(110)-oriented zincblende mercuric selenide surface, t$_{film}$ = 11.1 Å | PET-MAD-S 1.6 (machine-learned potential) | γ$_{surf}$: 0.22 J/m²
(11$\bar{2}$0)-oriented In$_{2}$Cu$_{2}$AuNi surface (P3m1), t$_{film}$ = 6.6 Å | r2SCAN (remark: doubtful: it includes the strain energy of another functional's geometry) | γ$_{surf}$: 0.95 J/m²
In (indium metal) (P6$_{3}$/mmc), (10$\bar{1}$0)-oriented surface, t$_{film}$ = 8.6 Å | optB88-vdW (remark: doubtful: it includes the strain energy of another functional's geometry) | γ$_{surf}$: 0.38 J/m²; vs measured: In (I4/mmm): mean surface energy = 0.6 J/m²
(010)-oriented Pb$_{6}$S$_{5}$Se surface (C2/m), t$_{film}$ = 12.6 Å | PET-OMat-S (machine-learned potential) | γ$_{surf}$: 0.29 J/m²
(100)-oriented AlSc$_{4}$N$_{5}$ surface (C2/m), t$_{film}$ = 9.0 Å | r2SCAN | γ$_{surf}$: 3.72 J/m²
SiC (carborundum) (P3m1), (11$\bar{2}$0)-oriented surface, t$_{film}$ = 4.6 Å | PET-OMat-S (machine-learned potential) | γ$_{surf}$: 2.54 J/m²; vs measured: SiC (phase not stated): mean surface energy = 2.8 J/m² (ceramic)
BaSeO3 (P21/m), (010) surface, 8.5 Å film | r2SCAN (remark: doubtful: it includes the strain energy of another functional's geometry) | γ$_{surf}$: 0.56 J/m²
(100)-oriented CdPbTe$_{2}$ surface (Pmn2$_{1}$), t$_{film}$ = 9.1 Å | PET-OMAD-S (machine-learned potential) | γ$_{surf}$: 0.19 J/m²
In$_{2}$O$_{3}$ (indium sesquioxide) (C2/m), (001)-oriented surface, t$_{film}$ = 6.6 Å | MACE-MPA-0 (machine-learned potential) | γ$_{surf}$: 0.72 J/m²
(110)-oriented cubic boron monoarsenide surface, t$_{film}$ = 11.9 Å | r2SCAN | γ$_{surf}$: 1.60 J/m²
NaSrAs (P-62m), (10-10) surface, 20.2 Å film | WC (remark: doubtful: it includes the strain energy of another functional's geometry) | γ$_{surf}$: 0.80 J/m²
(11$\bar{2}$0)-oriented TaSiC$_{2}$ surface (R3m), t$_{film}$ = 4.8 Å | PBEsol | γ$_{surf}$: 2.12 J/m²
(010)-oriented α-tin(II) sulfide surface (Pnma), t$_{film}$ = 4.0 Å | SevenNet-0 (machine-learned potential) | γ$_{surf}$: 0.17 J/m²
(100)-oriented FeNi$_{3}$ surface (I4/mmm), t$_{film}$ = 3.5 Å | MEAM (force field) | γ$_{surf}$: 2.06 J/m²
(100)-oriented SnPb$_{2}$SeTe$_{2}$ surface (Imm2), t$_{film}$ = 8.9 Å | PET-OMat-S (machine-learned potential) | γ$_{surf}$: 0.19 J/m²
(101)-oriented Cu$_{2}$Ca$_{3}$O$_{4}$Cl$_{2}$ surface (I4/mmm), t$_{film}$ = 11.4 Å | LDA (remark: doubtful: it includes the strain energy of another functional's geometry) | γ$_{surf}$: 1.23 J/m²
(001)-oriented orthorhombic platinum monosilicide surface, t$_{film}$ = 15.0 Å | PET-OMat-S (machine-learned potential) | γ$_{surf}$: 1.39 J/m²
Li2HfF6 (P-31m), (11-20) surface, 5.0 Å film | PBE | γ$_{surf}$: 0.44 J/m²
Sc3In2N5 (C2/m), (100) surface, 9.3 Å film | PET-OMAD-S (machine-learned potential) | γ$_{surf}$: 2.84 J/m²
(11$\bar{2}$0)-oriented NaCsF$_{2}$ surface (R$\bar{3}$m), t$_{film}$ = 9.5 Å | r2SCAN (remark: doubtful: it includes the strain energy of another functional's geometry) | γ$_{surf}$: 0.26 J/m²
(10$\bar{1}$0)-oriented B4 magnesia surface, t$_{film}$ = 5.7 Å | TPSS (remark: doubtful: it includes the strain energy of another functional's geometry) | γ$_{surf}$: 1.26 J/m²; vs measured: MgO (Fm-3m): mean surface energy = 1 J/m² (298 K, in vacuum or inert gas)
(001)-oriented AlLiSi surface (P4/nmm), t$_{film}$ = 6.6 Å | rev-vdW-DF2 (remark: doubtful: it includes the strain energy of another functional's geometry) | γ$_{surf}$: 0.54 J/m²
(010)-oriented Zn$_{2}$CdMg$_{2}$Te$_{5}$ surface (Imm2), t$_{film}$ = 4.4 Å | r2SCAN | γ$_{surf}$: 0.28 J/m²
ZrTiSi2 (P21/m), (010) surface, 7.4 Å film | MACE-MPA-0 (machine-learned potential) | γ$_{surf}$: 1.88 J/m²